{"compound": "clean, 2×1-reconstructed (001) face of silicon", "system": "band of the umbrella of SiH3 bonded to Ge (one mode per cell) at the reacting site after the step SiH4(g) → SiH3* + H* (at neighbouring atoms of two dimers in one row (bare Ge and bare Ge)), slab model with a cell area of 2.4 nm²", "method": "PBEsol", "remark": "not checked against measurements; the product may have lower forms; rough, from few k-points", "per-cell infrared absorption intensity summed over x and y in the surface plane [km/mol]": 89}